{"formula": "AlIn4GaTe3Se3", "case": "two-dimensional crystal", "xc": "rSCAN", "remark": "doubtful", "IP [eV]": 5.75}
{"formula": "NbMo", "sg": "Pm-3m", "xc": "PBE", "crystal density [g cm⁻³]": 9.309, "mean nearest-neighbour distance [Å]": 2.797, "a [Å]": 3.230, "average Nb-site bond length (8 nearest neighbors) [Å]": 2.797}